DFT results

Crystal	Symmetry	Case	Method	Remark	Result	experimental value
rhombohedral In4Al3P6As	R3m	germanium at the indium position (Ge_In) (site 1 of 4), on 1 of 12 sublattice sites	r²SCAN	-	lattice constant a 4.051 Å; lattice constant c 69.95 Å; mean distance from the doped site to its 4 nearest neighbours 2.463 Å; change in volume per atom -0.526 %	-
Ag4Cu	-	(001) surface slab, ~11 Å thick ({103} of the parent tetragonal lattice), outermost Ag replaced by Au	HSE	-	density of states within about 0.2 eV of the Fermi level 0.231 states/eV per atom	-
MgZnSn3O8	Cm	neutral Zn-on-Sn antisite (site 2 of 2), 26-atom cell	HSE	-	theoretical widest gap near the Fermi level 2.294 eV; theoretical gap between filled and empty levels 0.749 eV; net spin moment of the cell 2 μB; largest spin moment on one atom 0.461 μB	-
tetragonal CoAl2	P4/mmm	cadmium at the aluminum position (Cd_Al), on 1 of 16 sublattice sites	r²SCAN	-	density of states within about 0.4 eV of the Fermi level 0.392 states/eV per atom	-
monoclinic calcium metavanadate	C2/c	(001) surface, 11.1 Å slab	HSE	-	ionization energy 7.97 eV	-
orthorhombic ordered In0.5Sc0.5N	Pmc21	neutral vacant scandium site (Va_Sc), 32-atom simulation cell	GGA-PBEsol	doubtful: two programs disagree under PBEsol	largest spin moment on one atom 0.430 μB	-
Co3Se4	C2/m	-	GGA-PBEsol	-	formation energy -0.33 eV per atom	Co0.75Se (alloy): formation enthalpy = -54.5 kJ/mol (298.15 K, recalculated from high-temperature measurements)
orthorhombic ordered Cd0.5Zn0.5S	Pmn21	(110) surface, 13.7 Å slab	rev-vdW-DF2	-	electron affinity 4.31 eV	-
orthorhombic BaSrFe2Rh2P4	C222	-	r²SCAN	-	mean distance from Sr to its 22 nearest neighbours 3.608 Å	-
cubic Fr2AgSbCl6	Fm-3m	neutral oxygen interstitial (O_i), 30-atom simulation cell	r²SCAN+D3(BJ)	doubtful	theoretical widest gap near the Fermi level 0.769 eV	-
monoclinic Hf3WC4	C2/m	(010) surface, 8.0 Å slab	HSE	-	theoretical band gap 0.00 eV	-
tetragonal HfAuAg	I4mm	neutral vacant silver site (Va_Ag), 27-atom simulation cell	r²SCAN	-	mean outward shift of the defect site's first shell of neighbours -0.050 Å; largest shift of a host atom 0.152 Å	-